formula  system  functional  remark  result
amorphous HfO2 with 6.7 OH per nm²  reaction O-H* + ZrCl4 → O-ZrCl3* + HCl at a full inhibitor layer of (dimethylamino)trimethylsilane (bound by SiMe3(NMe2) + H* → SiC3H9* + C2H7N; 2.5 per nm²), 1.19 nm² cell, gas at 10 Pa  transition-state theory on ωB97M-V//r2SCAN+rVV10  not checked against measurements; one patch of a glass that a learned potential made; with estimated vibrations  Arrhenius activation energy of the reaction from the adsorbed state (250 °C) 1.01 eV; log10 of the rate constant of the reaction from the adsorbed state in s⁻¹ (250 °C) 3.4; log10 of the reverse rate constant in s⁻¹ (250 °C) 9.8; log10 of the reaction probability per collision (250 °C) -0.9
pristine W(110)  reaction [C6H6N]* + Ta(NMe2)5 → NMe2* + [C6H6N]Ta(NMe2)4* (Ta(NMe2)5 = pentakis(dimethylamido)tantalum) at a full inhibitor layer of aniline (bound by aniline → C6H6N* + ½ H2; 2.7 per nm²), less one molecule per cell,, lateral cell area 1.48 nm², under 10 Pa of gas  transition-state theory on r2SCAN+rVV10  not checked against measurements; from a constrained structure, not a true saddle; with estimated vibrations  Arrhenius activation energy of the reaction from the adsorbed state (250 °C) 1.83 eV; log10 of the prefactor of the reaction from the adsorbed state in s⁻¹ (250 °C) 9.6; log10 of the rate constant of the reaction from the adsorbed state in s⁻¹ (250 °C) -8.0; log10 of the reverse rate constant in s⁻¹ (250 °C) -4.0; log10 of the reaction probability per collision (250 °C) -17.8
pristine Cu(111)  reaction [C2H5S]* + HfCl4 → Cl* + [C2H5S]HfCl3 at a full inhibitor layer of diethyl disulfide (bound by Et2S2 → 2 C2H5S*; 2.7 per nm²), lateral cell area 1.48 nm², under 10 Pa of gas  transition-state theory on rev-vdW-DF2//r2SCAN+rVV10  not checked against measurements; from a constrained structure, not a true saddle; the products lie above the transition state; the top may be a constrained point on the way into the layer; with estimated vibrations  Arrhenius activation energy of the reaction from the adsorbed state (250 °C) 0.15 eV; log10 of the rate constant of the reaction from the adsorbed state in s⁻¹ (250 °C) 11.0; log10 of the reaction probability per collision (250 °C) -5.0
amorphous Al2O3 surface with an OH density of 7.2 nm⁻²  reaction [C8H17O3P]H* + MoO2Cl2 → [C8H17O3P]MoO2Cl* + HCl at a full inhibitor layer of octylphosphonic acid (bound by OctPO3H2 → OctPO3H2*; 4.5 per nm²), lateral cell area 1.11 nm², under 10 Pa of gas  transition-state theory on ωB97M-V//r2SCAN+rVV10  not checked against measurements; from a constrained structure, not a true saddle; one patch of a glass that a learned potential made; the constraint may raise the top; the products lie above the transition state; the reference layer relaxed to a lower form; the slab has a lower form; with estimated vibrations  Arrhenius activation energy of the reaction from the adsorbed state (400 °C) 1.18 eV; log10 of the rate constant of the reaction from the adsorbed state in s⁻¹ (400 °C) 3.5; log10 of the reaction probability per collision (400 °C) -10.7
β-Si3N4(0001) with 6.0 OH and 6.0 NH per nm², carrying the product of O-H* + Mo(C6H6)2 → O-Mo(C6H6)(C6H6·H)*  reaction Mo(C6H6)(C6H6·H)* + H2 → Mo(C6H6·H)(H2)* + C6H6 (with the co-reactant's H-H bond parted), lateral cell area 1.50 nm², under 10 Pa of gas  transition-state theory on HSE06-D3(BJ)//r2SCAN+rVV10  not checked against measurements; a lower path may exist; a structure isn't fully relaxed; its electronic state is in doubt; the saddle may be that of another motion; the slab has a lower form  Arrhenius activation energy of the reaction from the adsorbed state (250 °C) 0.81 eV; log10 of the rate constant of the reaction from the adsorbed state in s⁻¹ (250 °C) 4.4; log10 of the reverse rate constant in s⁻¹ (250 °C) 4.6; log10 of the reaction probability per collision (250 °C) -8.3
methyl-terminated amorphous SiO2 with residual OH (2.8 Si-CH3 and 1.4 OH per nm²), a model of SiOCH  reaction C2H3O2* + HCl → AcOH + Cl* at a full inhibitor layer of acetic acid (bound by AcOH + OH* → C2H3O2* + H2O; 0.7 per nm²), lateral cell area 1.45 nm², under 10 Pa of gas  transition-state theory on ωB97M-V//r2SCAN+rVV10  r2SCAN+rVV10 missed its lab check on layers' densities and losses; a higher saddle may lie on the way; one patch of a glass that a learned potential made; the saddle covers only part of the step; the slab may have a lower form  Arrhenius activation energy of the reaction from the adsorbed state (250 °C) 0.79 eV; log10 of the rate constant of the reaction from the adsorbed state in s⁻¹ (250 °C) 2.9; log10 of the reverse rate constant in s⁻¹ (250 °C) 4.7; log10 of the reaction probability per collision (250 °C) -9.1
pristine Mo(110)  reaction Mo(CO)6 → Mo(CO)5* + CO* at a full inhibitor layer of bis(dimethylamino)dimethylsilane (bound by SiMe2(NMe2)2 → SiC6H17N2* + ½ H2; 2.0 per nm²), lateral cell area 1.54 nm², under 10 Pa of gas  transition-state theory on r2SCAN+rVV10  not checked against measurements; from a constrained structure, not a true saddle; the inhibitors move aside, over an unknown barrier; the top may be a constrained point on the way into the layer; with estimated vibrations  Arrhenius activation energy of the reaction from the adsorbed state (250 °C) 0.66 eV; log10 of the prefactor of the reaction from the adsorbed state in s⁻¹ (250 °C) 9.4; log10 of the rate constant of the reaction from the adsorbed state in s⁻¹ (250 °C) 3.0; log10 of the reverse rate constant in s⁻¹ (250 °C) -22.3; log10 of the reaction probability per collision (250 °C) -9.5
amorphous MoO3, OH coverage 4.1 nm⁻² (native MoOx model)  reaction C6H11* + H2 → C6H12 + H* at a full inhibitor layer of 3-hexyne (bound by hexyne + H* → C6H11*; 2.7 per nm²), lateral cell area 1.46 nm², under 10 Pa of gas  transition-state theory on rev-vdW-DF2//r2SCAN+rVV10  r2SCAN+rVV10 missed its lab check on layers' densities and losses; one patch of a glass that a learned potential made  Arrhenius activation energy of the reaction from the adsorbed state (250 °C) 1.73 eV; log10 of the rate constant of the reaction from the adsorbed state in s⁻¹ (250 °C) -4.4; log10 of the reaction probability per collision (250 °C) -18.2
clean TiN(100) surface  reaction [C4H9S]* + Mo(CO)6 → [C4H9S]Mo(CO)5* + CO at a full inhibitor layer of butanethiol (bound by BuSH → C4H9S* + ½ H2; 5.6 per nm²), lateral cell area 1.78 nm², under 10 Pa of gas  transition-state theory on optB88-vdW//r2SCAN+rVV10  not checked against measurements; from a constrained structure, not a true saddle; its electronic state is in doubt; the reference layer relaxed to a lower form; with estimated vibrations  Arrhenius activation energy of the reaction from the adsorbed state (250 °C) 5.14 eV; log10 of the rate constant of the reaction from the adsorbed state in s⁻¹ (250 °C) -38.9
silicon (100) surface, 2×1 dimer reconstruction, with one chlorine atom on each dimer atom  reaction Mo(PhEt)2 → Mo(PhEt)* + PhEt (Mo(PhEt)2 = bis(ethylbenzene)molybdenum), lateral cell area 1.18 nm², under 10 Pa of gas  transition-state theory on r2SCAN+rVV10  this method missed its lab check on sticking probabilities; a lower path may exist; an electron probably moves on adsorption; from a constrained structure, not a true saddle; its electronic state is in doubt; with estimated vibrations  Arrhenius activation energy of the reaction from the adsorbed state (250 °C) 2.29 eV; log10 of the prefactor of the reaction from the adsorbed state in s⁻¹ (250 °C) 11.1; log10 of the rate constant of the reaction from the adsorbed state in s⁻¹ (250 °C) -11.0
Ru(0001)-(2×2)-O (0.25 ML, hcp sites)  reaction Hf(NMe2)4 → C8H23HfN4* + H* (by C-H scission, on the surface's metal atoms; Hf(NMe2)4 = tetrakis(dimethylamido)hafnium) at a full inhibitor layer of aniline (bound by aniline → C6H6N* + ½ H2; 4.0 per nm²), lateral cell area 1.76 nm², under 10 Pa of gas  transition-state theory on r2SCAN+rVV10  not checked against measurements; with estimated vibrations  Arrhenius activation energy of the reaction from the adsorbed state (250 °C) 1.41 eV; log10 of the prefactor of the reaction from the adsorbed state in s⁻¹ (250 °C) 9.7; log10 of the rate constant of the reaction from the adsorbed state in s⁻¹ (250 °C) -3.8; log10 of the reaction probability per collision (250 °C) -17.1